| formula | system | method | remark | result |
|---|---|---|---|---|
| β-Si3N4(0001) surface with 6.0 NH2/nm² and 6.0 NH/nm² | reaction N-H* + ZnMe2 → N-ZnMe* + CH4 (first ligand exchange), 1.50 nm² surface cell | HSE06-D3(BJ)//r2SCAN+rVV10 | - | post-reaction slab LUMO (vs. vacuum, any volatile product removed) -0.85 eV |
| α-cristobalite SiO2(101) with 2.4 –OSiMe3 and 2.4 OH per square nanometre | reaction O-H* + WF6 → O-WF5* + HF (first ligand exchange), 1.63 nm² surface cell | HSE06-D3(BJ)//r2SCAN+rVV10 | - | post-reaction slab LUMO (vs. vacuum, any volatile product removed) -4.44 eV |
| hydroxylated α-Al2O3(0001), with 15.3 bridging OH per nm² | reaction O-H* + ZrI4 → O-ZrI3* + HI (first ligand exchange), 1.37 nm² cell | HSE06-D3(BJ)//r2SCAN+rVV10 | - | post-reaction slab LUMO (vs. vacuum, any volatile product removed) -3.16 eV |
| Si(100)-2×1 fully terminated by H–Si–Si–H dimers | reaction Si-H* + Al(NMe2)3 → Si-Al(NMe2)2* + HNMe2 (ligand exchange on a hydrogen-ended surface), 1.18 nm² surface cell | r2SCAN+rVV10 | its k-points omit Γ, so the gap may be too wide | post-reaction slab LUMO (vs. vacuum, any volatile product removed) -3.19 eV |
| hydroxylated monoclinic HfO2(-111) surface bearing 2.3 terminal OH and 2.3 bridging OH per nm² | reaction O-AlMe2* + H2O → O-AlMe(OH)* + CH4 (co-reactant's ligand exchange; following O-H* + AlMe3 → O-AlMe2* + CH4; the grafted Al is bonded to one O and one OH of the surface), 1.31 nm² surface cell | HSE06-D3(BJ)//r2SCAN+rVV10 | - | post-reaction slab LUMO (vs. vacuum, any volatile product removed) -1.65 eV |
| H-covered Si0.25Ge0.75(001)-2×1, strained to the lattice of Si (−3.0%) | reaction H* + H* → H2(g) (recombinative desorption) at neighbouring atoms of two dimers in one row (Si-H and Si-H), 2.36 nm² surface cell | HSE06-D3(BJ)//r2SCAN+rVV10 | its k-points omit Γ, so the gap may be too wide; one random arrangement of the alloy | post-reaction slab LUMO (vs. vacuum, any volatile product removed) -3.72 eV |
| hydroxylated monoclinic ZrO2(-111), with 4.5 bridging OH per nm² | reaction O-H* + AlMe2(OiPr) → O-AlMe(OiPr)* + CH4 (first ligand exchange), 1.33 nm² cell | HSE06-D3(BJ)//r2SCAN+rVV10 | - | post-reaction slab LUMO (vs. vacuum, any volatile product removed) -1.67 eV |
| Ge(111), with one H on each top Ge atom | etch step (*Ge)GeHF2 + HF(g) → *GeH + GeHF3(g) (HF breaking the last Ge-Ge back bond), 1.25 nm² cell | HSE06-D3(BJ)//r2SCAN+rVV10 | its k-points omit Γ, so the gap may be too wide | E_LUMO of the reacted slab (E_vac = 0, any gas product removed) -3.05 eV |
| Si0.5Ge0.5(100)(2×1) with two H per dimer (one on each atom) | etch step (*Ge)(*Si)GeF2 + HF(g) + H2O(g) → (*Ge)GeF3 + *SiH + H2O(g) (HF breaking the Ge-Si back bond, with H2O as the proton's relay; once the site has reacted with 1 HF), Ge site (starting bonds F 1.75, F 1.77, Si 2.39, Ge 2.43 Å) whose 2.39 Å bond is broken, cell area 1.22 nm² | HSE06-D3(BJ)//r2SCAN+rVV10 | its k-points omit Γ, so the gap may be too wide; one random arrangement of the alloy | E_LUMO of the reacted slab (E_vac = 0, any gas product removed) -3.68 eV |